DFT results

crystal; system; method; remark; lower limit of log10 of the uptake-rate ratio Ru(0001)/SiOCH at 150 °C; lower limit of log10 of the uptake-rate ratio Ru(0001)/SiOCH at 250 °C; lower limit of log10 of the uptake-rate ratio Ru(0001)/SiOCH at 350 °C; upper bound for the uptake rate on Ru(0001) relative to that on SiOCH, as log10, at 150 °C; upper bound for the uptake rate on Ru(0001) relative to that on SiOCH, as log10, at 250 °C; upper bound for the uptake rate on Ru(0001) relative to that on SiOCH, as log10, at 350 °C
Ru(0001) (bare) versus SiOCH, represented by methylated amorphous SiO₂ with 2.8 Si–CH₃ and 1.4 OH per nm²; initial uptake of (1,3-cyclohexadiene)(p-cymene)ruthenium with no inhibitor, precursor supplied at 10 Pa; transition-state theory on rev-vdW-DF2//r2SCAN+rVV10 (no better than guessing on published processes); "this method missed its lab check on sticking probabilities; first steps on ideal surfaces, not a film's selectivity; one patch of a glass that a learned potential made; the limits are for a further step that takes 1 s or no time; the slab may have a lower form; this approach missed its lab check on selectivity; uptake on Ru(0001) may be too high; uptake on SiOCH may be too low"; 9.8; 9.3; 9.0; 16.1; 16.9; 17.4